{"formula": "LiTlSSe", "sg": "I2_12_12_1", "xc": "BLYP", "reciprocal of the direction-averaged inverse hole effective mass [mₑ]": 0.438}